formula; symmetry; case; method; remark; result
ordered Sn0.5Si0.5P; -; two-dimensional crystal; PBEsol; doubtful; conduction band minimum below the vacuum level 4.4 eV
NaTiWO4; P3m1; -; HSE06; -; net spin moment 0.1 μB per atom